DFT results

A surface O atom (bonded to 3 Hf, and to Hf of the adsorbate; 1.0 Å below the adsorbate-free surface's top heavy atom) beside the adsorbed product of the step O-H* + HfI4 → O-HfI3* + HI on hydroxylated monoclinic HfO2(-111), with 2.3 terminal OH and 2.3 bridging OH per nm² (coverage 0.76 per nm²) was studied in r2SCAN+rVV10 (remark: the product may have lower forms), where its shortest bond length O-Hf equals 2.09 Å, its longest bond length O-Hf equals 2.67 Å and its bond length O-Hf (to the adsorbate) equals 2.10 Å.